Calculated properties

Compound; Symmetry; Method; Remark; Result
SrSiP2; I-42d; hybrid DFT (HSE06); -; reciprocal of the direction-averaged inverse hole effective mass 0.399 mₑ
LiTiNO; P-6m2; DFT (PBEsol); -; "reciprocal of the direction-averaged inverse hole effective mass 1.128 mₑ; shear modulus (VRH average) 72.58 GPa; VRH-averaged elastic modulus E 192.6 GPa; elastic tensor component C11 251.2 GPa; elastic tensor component C12 201.9 GPa"
BaFeSO6; P312; TASK; doubtful; reciprocal of the direction-averaged inverse hole effective mass 3.794 mₑ
Cs2K2TiTe4; C222; DFT (PBEsol); doubtful; reciprocal of the direction-averaged inverse hole effective mass 1.822 mₑ